Simulation summary

Calculations on SrNiIrO₆ (space group P312) with r2SCAN+U yield an average Bader volume per Sr atom of 17.5 Å³, an average Bader volume per Ni atom of 6.6 Å³, an average Bader volume per Ir atom of 10.8 Å³ and an average Bader volume per O atom of 13.8 Å³.